Simulation summary

When Ag2BeGeS4 (I-4, no. 82) is calculated with DFT-r2SCAN, the vibrational free energy F_vib at T = 50 K is 42 meV/atom, the vibrational free energy F_vib at T = 100 K is 38 meV/atom, the vibrational free energy F_vib at T = 200 K is 20 meV/atom, the vibrational free energy F_vib at T = 298 K is -8 meV/atom, the vibrational free energy F_vib at T = 600 K is -133 meV/atom and the vibrational free energy F_vib at T = 1000 K is -356 meV/atom.
When ordered CaSe0.25S0.75 (P2/c, no. 13) (for T = 300 K) is calculated with DFT-r2SCAN, the intragranular κ_lat along the a axis (grain size 100 nm) is 5.3 W/m·K, the κL along b in a single 100 nm grain is 5.0 W/m·K and the intragranular κ_lat along the c axis (grain size 100 nm) is 5.6 W/m·K.